Calculated properties

CdAsP (space group I212121) / DFT (r2SCAN) / formation energy -0.1 eV/atom